crystal	space group	functional	mean atomic volume [Å³ per atom]
Ni7Ca3Si2	R-3m	TM	14.4